Formula	Symmetry	Case	Method	Remark	Elastic Debye temperature θD [K]	experiment
wurtzite aluminum antimonide	-	-	PBEsol	-	278.7	AlSb (F-43m): Debye temperature = 292 K
TiVW2	P2/m	-	PBE	-	301.6	-
Ga1 In2 Sb3	P3m1, trigonal	-	r²SCAN	-	219.0	-
As2 Ga4 P1 Sb1	Pmm2, orthorhombic	-	GFN1-xTB (tight binding)	-	268.9	-
Ge3 N8 Si3	Cc, monoclinic	-	PET-OMAD-S (machine-learned potential)	-	729.9	-
hexagonal gallium(III) phosphide	-	-	AM05	-	434.0	GaP (zincblende, F-43m): Debye temperature = 460 K (0 K)
Hf2 N2 Se1	P-3m1, trigonal	-	PBEsol	-	392.1	-
InYAl2N4	P-42m	-	PBE	-	481.1	-
2H-silicon carbide	-	-	PBEsol	-	1135	SiC (adamantine): Debye temperature = 1185 K (single crystal)
Cd1 Li1 N1	P21/c, monoclinic	-	PBEsol	-	338.4	-
Al8 As7 P1	Pm, monoclinic	-	GFN1-xTB (tight binding)	-	333.4	-
Ag1 Nb3 Pt1 W3	Pmmm, orthorhombic	-	r²SCAN	-	266.3	-
Mg4Zn3O7	R-3m	R-3m order with 43% unlike pairs	MACE-MPA-0 (machine-learned potential)	-	626.3	-
Bi1 Li2 Nb1 O6	R-3, rhombohedral	-	PBEsol	-	525.4	-
rhombohedral bismuth	R-3m, rhombohedral	-	PBE	-	107.7	Debye temperature = 120 K (moderate-temperature value)
Hf1 N2 Zr1	P4/mmm, tetragonal	-	PBEsol	-	576.0	-
Cd4 Hg1 Se5	P63mc, hexagonal	-	Stillinger-Weber (force field)	-	233.3	-
In1 Zn2 Zr1	P4/mmm, tetragonal	-	PBEsol	-	363.1	-
Hf2AgCd	P4mm	-	PBEsol	-	254.4	-
Al4 As1 P1 Sb2	Pm, monoclinic	-	MACE-MPA-0 (machine-learned potential)	-	323.1	-
Al1 Ga3 N2 P2	Cmm2, orthorhombic	-	PBEsol	doubtful	505.1	-
Al1 N6 Sc4 Y1	C2/m, monoclinic	-	PBE	-	792.0	-
MgZnPI	P3m1	-	PBEsol	-	192.4	-
wurtzite indium(III) phosphide	-	-	PBE	-	288.6	InP (F-43m): Debye temperature = 321 K
In3GaP3Sb	Pmm2	-	PBEsol	doubtful	277.8	-
C1 Li1 N1 S1	P63mc, hexagonal	-	PBE	-	246.2	-
Cd4 Mg2 S5 Se1	P3m1, trigonal	-	PBEsol	-	235.1	-
Al2 Ga1 In1 Sb4	Amm2, orthorhombic	-	PET-MAD-S 1.6 (machine-learned potential)	-	234.9	-
Al2 B1 Ga2 P5	R3m, rhombohedral	-	PET-OMat-S+D3(BJ) (machine-learned potential)	-	503.3	-
Nb1 S4 Sc1	I-4, tetragonal	-	PBEsol	-	153.6	-
spinel tin(IV) nitride	-	-	PBEsol	-	510.6	-
Al1 As3 Ga1 In1	P3m1, trigonal	-	PBEsol	-	304.0	-